At the r2SCAN level, a Zn atom (bonded to 5 O; 2.41 Å from the defect) at interstitial H (charge +1; as a hydroxyl; nearest metals Zn at 2.4 Å, Ga at 2.7 Å, Zn at 2.8 Å, Ga at 2.8 Å and Zn at 2.9 Å) in amorphous InGaZnO4 of low density (5.53 g/cm³) (remark: not checked against measurements; a learned potential made the glass; without the cell's charged background, about 0.2 eV higher per unit of positive charge; with the core hole its sign may differ) shows a Zn 1s binding energy shift without final-state effects, relative to the Zn average in the defect-free film of -0.02 eV and a Zn 1s binding energy shift in the initial-state approximation, relative to the same atom without the defect of 0.27 eV. According to r2SCAN, a Zn atom (bonded to 4 O and 1 H; to 4 O without the defect; 2.22 Å from the defect) at interstitial H (charge -1; as H on metal; nearest metals Zn at 1.7 Å, Zn at 1.7 Å, Zn at 2.2 Å, Zn at 2.8 Å and Zn at 3.4 Å) in a-GaZnO (Ga:Zn = 1:5) (remark: not checked against measurements; a learned potential made the glass; usually not the lowest form at this charge; without the cell's charged background, about 0.2 eV higher per unit of positive charge; with the core hole its sign may differ) has a Zn 1s binding energy shift without final-state effects, relative to the Zn average in the defect-free film of -0.14 eV and a Zn 1s binding energy shift in the initial-state approximation, relative to the same atom without the defect of 0.01 eV. At the r2SCAN level, a Zn atom (bonded to 4 O; 3.96 Å from the defect) at interstitial H (charge -1; as a hydroxyl; nearest metals Ga at 2.5 Å, Zn at 2.6 Å, Zn at 2.7 Å, Zn at 2.8 Å and Ga at 2.8 Å) in a-GaZnO (Ga:Zn = 1:2) (remark: not checked against measurements; a learned potential made the glass; metals trap two of the electrons, and in HSE06 such forms are almost never as stable as charge +1; without the cell's charged background, about 0.2 eV higher per unit of positive charge; with the core hole its sign may differ) shows a Zn 1s binding energy shift without final-state effects, relative to the Zn average in the defect-free film of -0.34 eV and a Zn 1s binding energy shift in the initial-state approximation, relative to the same atom without the defect of 0.08 eV. At the r2SCAN level, a Zn atom (neighbours O at 1.97, 2.02 and 2.10 Å; H at 1.68 Å; nearest metal Ga at 3.01 Å; 1.68 Å from the defect) at interstitial H (charge -1; as H on metal; nearest metals Zn at 1.7 Å, Ga at 1.9 Å, Ga at 2.8 Å, In at 2.8 Å and Zn at 2.9 Å) in non-crystalline In–Ga–Zn oxide with [In]:[Ga]:[Zn] = 1:3:6 (remark: not checked against measurements; a learned potential made the glass; usually not the lowest form at this charge; without the cell's charged background, about 0.2 eV higher per unit of positive charge; with the core hole its sign may differ) shows a Zn 1s binding energy shift without final-state effects, relative to the Zn average in the defect-free film of 0.34 eV and a Zn 1s binding energy shift in the initial-state approximation, relative to the same atom without the defect of 0.11 eV. At the r2SCAN level, a Zn atom (bonded to 4 O; 3.10 Å from the defect) at interstitial H (charge +1; as a hydroxyl; nearest metals Ga at 2.4 Å, Zn at 2.5 Å, Ga at 2.6 Å, Zn at 3.1 Å and Zn at 3.1 Å) in amorphous Ga-Zn oxide (Ga:Zn = 1:1) (remark: not checked against measurements; a learned potential made the glass; includes a lasting rearrangement of the glass; without the cell's charged background, about 0.2 eV higher per unit of positive charge; with the core hole its sign may differ) shows a Zn 1s binding energy shift without final-state effects, relative to the Zn average in the defect-free film of 0.46 eV and a Zn 1s binding energy shift in the initial-state approximation, relative to the same atom without the defect of 0.16 eV. At the r2SCAN level, a Zn atom (bonded to 4 O; 2.49 Å from the defect) at two interstitial H from a split H2 (charge 0; as one H on metal and a hydroxyl; the metals nearest to either H are Zn at 1.6 Å, Zn at 1.7 Å, Zn at 2.5 Å, Zn at 2.5 Å and In at 2.7 Å) in a-InZnO (In:Zn = 1:3) (remark: not checked against measurements; a learned potential made the glass; includes a lasting rearrangement of the glass; with the core hole its sign may differ) shows a Zn 1s binding energy shift without final-state effects, relative to the Zn average in the defect-free film of 0.42 eV and a Zn 1s binding energy shift in the initial-state approximation, relative to the same atom without the defect of 0.55 eV. According to r2SCAN, a Zn atom (bonded to 4 O; to 5 O without the defect; 3.25 Å from the defect) at interstitial H (charge -1; as a hydroxyl; nearest metals Zn at 2.7 Å, In at 2.7 Å, Zn at 2.8 Å, Zn at 3.1 Å and Zn at 3.1 Å) in a-InZnO (In:Zn = 1:2) (remark: not checked against measurements; a learned potential made the glass; it may ionize in a larger cell; metals trap two of the electrons, and in HSE06 such forms are almost never as stable as charge +1; includes a lasting rearrangement of the glass; without the cell's charged background, about 0.2 eV higher per unit of positive charge; with the core hole its sign may differ) has a Zn 1s binding energy shift without final-state effects, relative to the Zn average in the defect-free film of 0.15 eV and a Zn 1s binding energy shift in the initial-state approximation, relative to the same atom without the defect of 0.46 eV. At the r2SCAN level, a Zn atom (bonded to 4 O; 2.55 Å from the defect) at interstitial H (charge -1; as H on metal; nearest metals Zn at 1.8 Å, Ga at 1.8 Å, Zn at 2.2 Å, Zn at 2.5 Å and Zn at 2.7 Å) in non-crystalline In–Ga–Zn oxide with [In]:[Ga]:[Zn] = 1:1:4 (remark: not checked against measurements; a learned potential made the glass; usually not the lowest form at this charge; without the cell's charged background, about 0.2 eV higher per unit of positive charge; with the core hole its sign may differ) shows a Zn 1s binding energy shift without final-state effects, relative to the Zn average in the defect-free film of 0.32 eV and a Zn 1s binding energy shift in the initial-state approximation, relative to the same atom without the defect of 0.22 eV.